DFT results

At the PBE0-D3(BJ) level, the gas-phase reaction Ni(CH2CHCH2)Cp → NiCp + CH2CHCH2 (remark: not checked against measurements) shows an enthalpy of reaction at 298 K of 286.1 kJ mol⁻¹ and an entropy change of the reaction at 298 K and 1 bar of 198 J/(mol K).

According to HSE06 hybrid DFT, an O vacancy (V<sub>O</sub>) in HfZrO<sub>4</sub> (HZO) (Pc, no. 7) (polar orthorhombic phase, Hf and Zr in alternate (001) planes, charge +1, spin 1/2, on the O site with 1 Hf and 2 Zr at a mean 2.11 Å, about C1 symmetry, nucleus: O with 2 Hf at 2.05 to 2.14 Å and 1 Zr at 2.13 Å, 3.21 Å from the atom with the most spin) has a local p-channel spin population (PAW-sphere projection) of 0.018 electrons.

According to rev-vdW-DF2, Cu(111): cyclo[CH<sub>2</sub>CH<sub>2</sub>CH<sub>2</sub>CH<sub>2</sub>CH<sub>2</sub>CH<sub>2</sub>CH<sub>2</sub>CH<sub>2</sub>]* → cyclo[CH<sub>2</sub>CH<sub>2</sub>CH<sub>2</sub>CH<sub>2</sub>CH<sub>2</sub>CH<sub>2</sub>CH<sub>2</sub>CH]* + H* has a length of the breaking C-H bond in the transition state of 1.97 angstrom, a magnitude of the imaginary frequency at the transition state in the rigid-slab approximation of 518 cm^-1, a net Bader charge of the adsorbate at the transition state of -0.19 e and a ZPE(TS) − ZPE(reactant state) of -0.22 eV.

According to HSE06 on r²SCAN+rVV10 geometries, a free-standing (001) film of 6 cation layers cut from tetragonal (P42/nmc) ZrO2 (indexed on a 3.6 × 3.6 × 5.2 Å cell, with 2 HF taken up on each face per 26 Å² cell) (remark: not checked against measurements; it may have no barrier to the lower form; sensitive to the arrangement of H; only metastable; the k-mesh can miss a band edge) has a mean IE of the two faces of 8.48 eV, a χ (mean of both faces) of 2.92 eV and a calculated band gap (counting any surface states) of 5.5 eV.

According to ωB97M-V//ωB97X-D3(BJ), gaseous TaCl3(OPh) (name: trichloro(phenoxo)tantalum) (remark: not checked against measurements; spin-contaminated) has an AEA of 1.86 eV.

According to r²SCAN+rVV10, one CO molecule in P-doped silica glass (PSG, atomic P/Si = 1/8, Si<sub>32</sub>P<sub>4</sub>O<sub>74</sub> supercell) (guest at the saddle point in one glass model's migration bottleneck, inside a ring with 8 Si and 8 O members, centred 1.76 Å from the nearest atom before gas insertion, tightest contact C to O 2.41 Å) (remark: the glass is a bond-switching model) has a net molecular charge (Bader) of -0.03 e, a separation of the bonded atoms in the molecule of 1.141 angstrom, a Δr<sub>max</sub> of the host atoms of 0.97 angstrom and a host strain energy of 0.75 eV.

At the rev-vdW-DF2//r²SCAN+rVV10 level, trifluoroacetylacetone (enol) adsorbed on α-quartz SiO2(0001) with 9.7 geminal silanols per nm² (undissociated, 0.70 molecules/nm²) (remark: the same calculation in r2SCAN+rVV10 missed its lab check) shows an E<sub>ad</sub> (negative values indicate attraction to the surface) of -0.55 eV.

According to RPBE//rev-vdW-DF2, Mo(110): cyclo[C(CH<sub>2</sub>CH<sub>3</sub>)CH<sub>2</sub>CH<sub>2</sub>CH<sub>2</sub>CH<sub>2</sub>]* → cyclo[C(CH<sub>2</sub>CH<sub>3</sub>)CH<sub>2</sub>CH<sub>2</sub>CH<sub>2</sub>CH]* + H* has an intrinsic activation energy of the surface step, from the adsorbed reactant of 0.25 eV.

At the PBE0-D3(BJ)//ωB97X-D3(BJ) level, the gas-phase dissociative ionization e⁻ + Ru(allyl)Br(CO) → Ru(allyl)Br⁺ + CO + 2 e⁻ (remark: not checked against measurements; a ground state's spin is unsure) shows a minimum energy thermochemically required for the reaction at 0 K of 9.89 eV.

At the LAK on r²SCAN geometries level, a Ga atom (bonded to 4 O; 3.25 Å from the defect) at an O vacancy (charge 0; the missing O was bonded to 1 Ga and 2 Zn; nearest metals Zn at 1.4 Å, Ga at 1.5 Å, Zn at 2.2 Å, Ga at 3.2 Å and Ga at 3.5 Å) in amorphous ternary oxide containing gallium and zinc in a mole ratio of 1 to 2 (remark: such values missed their lab check; a learned potential made the glass) shows a NQCC C_Q for Ga-71 of 23.2 MHz.

According to HSE06//r²SCAN+rVV10, β-Si<sub>3</sub>N<sub>4</sub>(0001) terminated by 6.0 NH<sub>2</sub> and 6.0 NH per nm², after substitution of 0.7 NH<sub>2</sub> per nm² by Br (cell area 1.50 nm²) has a highest occupied energy level in the top half of the slab with respect to vacuum of -5.31 eV and an E<sub>CBM</sub> − E<sub>vac</sub> for the slab's top half of -0.72 eV.

At the HSE06 hybrid DFT level, Ir_Mo point defect in suspended monolayer 2H-MoS<sub>2</sub> shows an upper limit of the stable charge-state range of 1 e and a minimum stable defect charge q<sub>min</sub> of -1 e.

According to PBE0-D3(BJ), gaseous InBr3(AsH3) has a distance from the central In to the ligand Br atom of 2.467 angstrom, a distance from the central In to the ligand As atom of 2.810 angstrom, an intrinsic atomic orbital charge on the central In of 0.68 e and a q(In) of the central atom from Bader analysis of 1.40 e.

According to r²SCAN on HSE06 geometries, Cl on C's site next to a vacancy of Si in 4H-SiC (P63mc) (4H polytype, charge +2, spin 3/2, on the hexagonal site of Si and the quasi-cubic site of C, about Cs symmetry, nucleus: Si with 4 C at 1.84 to 1.89 Å, 1.84 Å from the atom with the most spin, mean of 4 alike) (remark: a state with opposed spins is lower; the ground state is unsure) has a spin density integrated over the atom's Voronoi cell of 0.006 electrons.

According to PBEsol ΔSCF on r²SCAN+rVV10 geometries, a surface Ga atom (bonded to F and 3 N; 1.7 Å below the surface's top heavy atom; one of 3 alike) of (0001)-oriented GaN with three-quarters of a monolayer of fluorine atoms, referenced to the topmost gallium layer (remark: its lab check passed, but had no case like this; the slab has an unscreened polarization field; the slab's own field lowers the top's lines by roughly 0.2 eV against the substrate's) has a ΔBE(Ga 2p3/2) vs. the substrate peak of -0.10 eV.

At the r2SCAN meta-GGA level, a Ga atom (bonded to 4 O; 2.23 Å from the defect) at an O vacancy (charge +2; the missing O was bonded to 2 Ga and 1 Zn; nearest metals Zn at 1.9 Å, Ga at 2.2 Å, Zn at 2.5 Å, Zn at 2.6 Å and Ga at 2.9 Å) in In-Ga-Zn oxide (amorphous, 1:1:2 metal atomic ratio) (remark: not checked against measurements; a learned potential made the glass; includes a lasting rearrangement of the glass; without the cell's charged background, about 0.2 eV higher per unit of positive charge; with the core hole its sign may differ) shows a Ga 1s XPS binding energy shift (initial-state approximation) referenced to the mean of all Ga sites in the defect-free film of 0.53 eV and an initial-state Ga 1s core-level binding energy shift relative to the same atom in the defect-free structure of 0.34 eV.